Computed values

At the DD-PBE0 on HSE06 geometries level, the complex formed by a Ti dopant on a Hf site and a F dopant on an O site (TiHf–FO) in ordered Hf0.5Zr0.5O2 (No. 7) (polar orthorhombic phase, Hf and Zr in alternate (001) planes, charge 0, spin 1/2, on the O site with 2 Hf and 1 Zr at a mean 2.11 Å, about C1 symmetry, nucleus: Hf with 7 O at 2.02 to 2.29 Å, 3.72 Å from the atom with the most spin) shows an integrated spin magnetization in the atom's Voronoi volume of 0.002 electrons.
According to PBEsol on HSE06 geometries, the complex formed by a N dopant on an O site and a N dopant on an O site (NO–NO) in bixbyite indium oxide (No. 206) (charge +2, spin 1, about C2 symmetry, nucleus: In with 6 O at 2.12 to 2.23 Å, 4.83 Å from the atom with the most spin, mean of 2 alike) has an integrated spin magnetization in the atom's Voronoi volume of 0.002 electrons.
According to DD-PBE0 on HSE06 geometries, vanadium (V, which isn't a vacancy) on Ti's site in rutile TiO2 (P42/mnm) (charge -1, spin 1, about D2h symmetry, nucleus: V with 6 O at 2.00 to 2.01 Å, part of the defect and with the most spin) has an integrated spin magnetization in the atom's Voronoi volume of 1.750 electrons.
According to r²SCAN on HSE06 geometries, a Bi dopant on a Ga site (BiGa) in beta-gallium oxide (charge +1, spin 1/2, on the Ga site with 6 O at a mean 2.00 Å, about Cs symmetry, nucleus: O with 3 Ga at 1.89 to 2.13 Å and 1 Bi at 2.20 Å, 2.2 Å from the atom with the most spin) has an integrated spin magnetization in the atom's Voronoi volume of 0.100 electrons.
At the r²SCAN on HSE06 geometries level, Fe on La's site in hexagonal La2O3 (P-3m1) (charge +1, spin 3, about Cs symmetry, nucleus: Fe with 4 O at 1.90 to 1.92 Å, part of the defect and with the most spin) shows an integrated spin magnetization in the atom's Voronoi volume of 4.061 electrons.
At the r²SCAN on HSE06 geometries level, the complex formed by a Zr dopant on an Al site and a Mg dopant on an Al site (ZrAl–MgAl) in α-alumina (No. 167) (charge +1, spin 1/2, about C1 symmetry, nucleus: Al with 6 O at 1.85 to 1.95 Å, 3.28 Å from the atom with the most spin) shows an integrated spin magnetization in the atom's Voronoi volume of -0.001 electrons.
At the r²SCAN on HSE06 geometries level, O on C's site next to O on C's site in C (Fd-3m) (charge +1, spin 1/2, about Cs symmetry, nucleus: C with 4 C at 1.53 to 1.55 Å, 2.33 Å from the atom with the most spin, mean of 2 alike) shows an integrated spin magnetization in the atom's Voronoi volume of 0.039 electrons.
According to PBEsol on HSE06 geometries, Cr on Sn's site in rutile SnO2 (P42/mnm) (charge +2, spin 1, about C2v symmetry, nucleus: Sn with 6 O at 2.02 to 2.24 Å, 3.58 Å from the atom with the most spin, mean of 2 alike) has an integrated spin magnetization in the atom's Voronoi volume of 0.001 electrons.
At the PBEsol on HSE06 geometries level, a Sn dopant on a P site (SnP) in 3C-gallium phosphide (charge 0, spin 1/2, about C1 symmetry, nucleus: Sn with 4 Ga at 2.52 to 2.66 Å, part of the defect and with the most spin) shows an integrated spin magnetization in the atom's Voronoi volume of 0.214 electrons.
At the DD-PBE0 on HSE06 geometries level, Bi on Ge's site next to S on Ge's site in diamond-cubic Ge (Fd-3m) (at the measured lattice, charge 0, spin 1/2, about Cs symmetry, nucleus: Ge with 4 Ge at 2.45 Å, 6.15 Å from the atom with the most spin, mean of 2 alike) (remark: this charge is never the stable one; sensitive to the k-mesh) shows an integrated spin magnetization in the atom's Voronoi volume of 0.026 electrons.
According to PBEsol on HSE06 geometries, vanadium (V, which isn't a vacancy) on Zr's site in monoclinic ZrO2 (P21/c) (charge 0, spin 1/2, about C1 symmetry, nucleus: V with 6 O at 1.76 to 2.35 Å, part of the defect and with the most spin) has an integrated spin magnetization in the atom's Voronoi volume of 0.955 electrons.
At the r²SCAN on HSE06 geometries level, Si on C's site next to vanadium (V, which isn't a vacancy) on Si's site in 4H-SiC (P63mc) (4H polytype, charge -1, spin 1, on the quasi-cubic site of C and the quasi-cubic site of Si, about C3v symmetry, nucleus: Si with 4 C at 1.84 to 1.89 Å, 3.18 Å from the atom with the most spin, mean of 6 alike) shows an integrated spin magnetization in the atom's Voronoi volume of 0.008 electrons.
At the HSE06 level, the complex formed by the Si vacancy and a F dopant on an O site (VSi–FO) in ZrSiO4 (zirconium silicate) (No. 141) (charge 0, spin 1/2, about Cs symmetry, nucleus: Si with 4 O at 1.62 to 1.64 Å, 4.33 Å from the atom with the most spin, mean of 2 alike) shows an integrated spin magnetization in the atom's Voronoi volume of 0.000 electrons.
At the DD-PBE0 on HSE06 geometries level, the complex formed by a Zr dopant on a Si site and an As dopant on a Si site (ZrSi–AsSi) in low quartz (silica) (charge 0, spin 1/2, about C1 symmetry, nucleus: Si with 4 O at 1.61 to 1.63 Å, 3.11 Å from the atom with the most spin) (remark: this charge is never the stable one) shows an integrated spin magnetization in the atom's Voronoi volume of 0.008 electrons.
At the HSE06 level, the complex formed by Cu in an interstitial position and a C dopant on an O site (Cu_i–C_O) in baddeleyite-type hafnium oxide (charge 0, spin 1/2, on the O site with 4 Hf at a mean 2.20 Å, about C1 symmetry, nucleus: Cu with 1 C at 1.87 Å, 2 O at 1.91 to 1.98 Å and 3 Hf at 2.59 to 2.72 Å, part of the defect, 1.87 Å from the atom with the most spin) shows an integrated spin magnetization in the atom's Voronoi volume of 0.112 electrons, an integrated s spin density inside the atomic PAW sphere of -0.003 electrons, a p-projected spin magnetization within the atom's PAW sphere of -0.004 electrons and an integrated d spin density inside the atomic PAW sphere of 0.124 electrons.
According to DD-PBE0 on HSE06 geometries, the complex formed by a P dopant on a Si site and a P dopant on a Si site (PSi–PSi) in HfSiO4 (hafnium silicate) (No. 141) (charge -1, spin 1/2, about C1 symmetry, nucleus: P with 4 O at 1.68 to 1.74 Å and 1 P at 2.23 Å, part of the defect and with the most spin) (remark: this charge is never the stable one) has an integrated spin magnetization in the atom's Voronoi volume of 0.455 electrons.
According to HSE06, the complex formed by a Mg dopant on a Si site and a C dopant on a Si site (MgSi–CSi) in beta-silicon nitride (No. 176) (charge -1, spin 1/2, about C1 symmetry, nucleus: Si with 4 N at 1.68 to 1.75 Å, 3.24 Å from the atom with the most spin) has an integrated spin magnetization in the atom's Voronoi volume of 0.004 electrons, an integrated s spin density inside the atomic PAW sphere of -0.001 electrons, a p-projected spin magnetization within the atom's PAW sphere of -0.001 electrons and an integrated d spin density inside the atomic PAW sphere of 0.004 electrons.
According to r²SCAN on HSE06 geometries, a Ta dopant on a Si site (TaSi) in zinc-blende Si0.5Ge0.5 (No. 216) (an ordered alloy, charge -1, spin 1, about Td symmetry, nucleus: Ta with 4 Ge at 2.52 Å, part of the defect and with the most spin) has an integrated spin magnetization in the atom's Voronoi volume of 1.332 electrons.
At the r²SCAN on HSE06 geometries level, the complex formed by the P vacancy and a C dopant on a P site (VP–CP) in zinc-blende indium phosphide (charge +1, spin 1/2, about Cs symmetry, nucleus: In with 4 P at 2.55 to 2.59 Å, 4.11 Å from the atom with the most spin, mean of 2 alike) (remark: this charge is never the stable one) shows an integrated spin magnetization in the atom's Voronoi volume of 0.008 electrons.
At the r²SCAN on HSE06 geometries level, the complex formed by S on a lattice site and Pt on a lattice site (SSi–PtSi) in diamond cubic silicon (No. 227) (charge +1, spin 1/2, about C1 symmetry, nucleus: Si with 3 Si at 2.34 to 2.37 Å and 1 Pt at 2.35 Å, 2.35 Å from the atom with the most spin) shows an integrated spin magnetization in the atom's Voronoi volume of 0.188 electrons.
At the PBEsol on HSE06 geometries level, the complex formed by a Te dopant on an As site and As on the Ga site (TeAs–AsGa) in zinc-blende gallium arsenide (charge 0, spin 1/2, about C3v symmetry, nucleus: Ga with 4 As at 2.45 to 2.46 Å, 8.11 Å from the atom with the most spin, mean of 6 alike) shows an integrated spin magnetization in the atom's Voronoi volume of 0.007 electrons.
At the r²SCAN on HSE06 geometries level, Sn on Ga's site next to Zn on Ga's site in InGaZnO4 (P2/m) (Ga and Zn ordered in rows, charge +1, spin 1/2, about C1 symmetry, nucleus: Sn with 5 O at 1.97 to 2.06 Å, part of the defect, 4.03 Å from the atom with the most spin) shows an integrated spin magnetization in the atom's Voronoi volume of -0.001 electrons.
At the DD-PBE0 on HSE06 geometries level, Ru on Ge's site in rutile GeO2 (P42/mnm) (charge 0, spin 1, about D2h symmetry, nucleus: Ru with 6 O at 1.95 Å, part of the defect and with the most spin) shows an integrated spin magnetization in the atom's Voronoi volume of 1.502 electrons.
According to r²SCAN on HSE06 geometries, Be on Ga's site next to In on Ga's site in wurtzite GaN (P63mc) (charge 0, spin 1/2, about C1 symmetry, nucleus: In with 4 N at 2.10 to 2.12 Å, part of the defect, 3.82 Å from the atom with the most spin) has an integrated spin magnetization in the atom's Voronoi volume of 0.000 electrons.
According to r²SCAN on HSE06 geometries, C on N's site next to Ti on Al's site in wurtzite AlN (P63mc) (charge +1, spin 1/2, about C3v symmetry, nucleus: Al with 4 N at 1.89 to 1.90 Å, 4.32 Å from the atom with the most spin, mean of 6 alike) has an integrated spin magnetization in the atom's Voronoi volume of 0.002 electrons.